First-principles data

Mg3Cd2HgSe6 (P3m1) (at 4 GPa) was studied in TASK, where its effective mass of electrons equals 0.22 m0.